With r2SCAN, we obtain for Ag2CdGeSe3Te (space group Cm) (remark: doubtful: the gap is so narrow that the bands may be crossed or inverted) a computed smallest direct gap of 0.143 eV.